First-principles data

compound, symmetry, method, result
ScHfCoCu, F4̄3m, r2SCAN meta-GGA, site-projected magnetic moment of Sc -0.19 μ_B; site-projected magnetic moment of Hf -0.19 μ_B; site-projected magnetic moment of Co 1.35 μ_B; site-projected magnetic moment of Cu -0.05 μ_B
Rb₂MnFeH₆, P3̄m1, r2SCAN meta-GGA, site-projected magnetic moment of Mn 3.65 μ_B; site-projected magnetic moment of Fe 0.43 μ_B
La₂CePt₃Sn₃, Amm2, r2SCAN meta-GGA, site-projected magnetic moment of Ce 0.96 μ_B
KZn₂UCl₈, R3̄, r²SCAN+U, site-projected magnetic moment of U 2.73 μ_B
Sc6CoAg2, Amm2, r2SCAN meta-GGA, site-projected magnetic moment of Co -0.51 μ_B
In₂NpCl₃F₃, Amm2, r2SCAN meta-GGA, site-projected magnetic moment of Np 2.71 μ_B
CsInNpBr₆, P312, r²SCAN+U, site-projected magnetic moment of Np 3.02 μ_B; site-projected magnetic moment of Br -0.03 μ_B
CmAg₅, F4̄3m, r2SCAN meta-GGA, local magnetic moment on Cm 7.00 μ_B
Ni(O₂)Cl, P1̄, r²SCAN+U+rVV10, site-projected magnetic moment of Ni 1.49 μ_B; site-projected magnetic moment of Cl 0.09 μ_B
Zr₂Fe₃Sn, P6₃/mmc, r2SCAN meta-GGA, site-projected magnetic moment of Zr -0.72 μ_B; site-projected magnetic moment of Fe 2.49 μ_B
MnPtCuGa, F4̄3m, r2SCAN meta-GGA, site-projected magnetic moment of Mn 3.85 μ_B; site-projected magnetic moment of Pt 0.10 μ_B; site-projected magnetic moment of Ga -0.07 μ_B
Mo₃Fe₂N, P4₁32, r2SCAN meta-GGA, site-projected magnetic moment of Mo -0.07 μ_B; site-projected magnetic moment of Fe 2.71 μ_B